DFT results

CuBe2BS4 in #82 by HSE06 -> E_form -0.8 eV/atom
orthorhombic distrontium germanide by r2SCAN -> E_form -0.7 eV/atom
RbTlIn2Se4 in #125 by r2SCAN+rVV10 -> E_form -0.9 eV/atom
Pb15TiO17 in #25 by r2SCAN+rVV10 -> E_form -1.5 eV/atom
phosphoric anhydride in #62 by r2SCAN -> E_form -2.0 eV/atom [lab value: P4O10 (phase not stated): formation enthalpy = -713.2 kcal/mol (298 K, relative to white phosphorus)]
Bi2Pd3Au4Te6 in #164 by r2SCAN -> E_form -0.1 eV/atom
Na5(CN2)2(N3) in I4/mmm by r2SCAN -> E_form -0.5 eV/atom
YScSe2 in #227 by r2SCAN -> E_form -1.9 eV/atom
magnesium telluride in #194 by r2SCAN+rVV10 -> E_form -1.0 eV/atom [lab value: MgTe (wurtzite (B4), P63mc): formation enthalpy = -208 kJ/mol (298 K)]
Nb8W6O7 in #123 by r2SCAN -> E_form -1.4 eV/atom
Re2Fe3Si8 in #88 by r2SCAN -> E_form -0.3 eV/atom
Y5SbTe4 in #139 by r2SCAN -> E_form -1.5 eV/atom
YAlB4 in #55 by r2SCAN+rVV10 -> E_form -0.6 eV/atom
GaGeO2N in C2/m by r2SCAN -> E_form -1.3 eV/atom
Cu2CdGeTeS3 in #8 by r2SCAN -> E_form -0.4 eV/atom
1T-GeTe2 in P-3m1 by r2SCAN+D4 -> E_form 0.1 eV/atom
cadmium germanium nitride in #122 by HSE06 -> E_form 0.0 eV/atom
Bi6CdTe4 in #156 by r2SCAN+rVV10 -> E_form -0.2 eV/atom
In4ZrTiSe10 in #1 by r2SCAN+rVV10 -> E_form -0.9 eV/atom
luzonite-type In0.25Ga0.75N by r2SCAN -> E_form -0.4 eV/atom
TiTa3Re4 in #229 by r2SCAN -> E_form -0.5 eV/atom
Rb8Au2O in #65 by r2SCAN -> E_form -0.4 eV/atom
KInSb4 in #62 by r2SCAN -> E_form -0.3 eV/atom
In3Sn3Mo2S4 in #156 by r2SCAN -> E_form -0.4 eV/atom
CuZn2Sb2O8 in #12 by r2SCAN -> E_form -1.4 eV/atom
A15 Mo3Ge in Pm-3n by r2SCAN -> E_form -0.2 eV/atom [lab value: formation enthalpy = -21 kJ/mol]
Ni3InGe2 in #191 by r2SCAN -> E_form -0.3 eV/atom
Mn2Ge in #189 by r2SCAN -> E_form -0.2 eV/atom
LiGe2Br5 in #8 by r2SCAN+rVV10 -> E_form -0.8 eV/atom
BaTeF6 in P21 by r2SCAN+rVV10 -> E_form -3.1 eV/atom
Zn4B6O13 in #217 by r2SCAN -> E_form -2.3 eV/atom
Hf5Zr2N2 in #12 by r2SCAN -> E_form -0.8 eV/atom